First-principles data

- Ba3V2O8 in R-3m, -1.5% biaxial strain in the (0001) plane: PBEsol (remark: without LO-TO splitting) highest zone-center phonon frequency 860 cm-1
- TiCu₅ in #216: PBEsol formation energy -0.02 eV/atom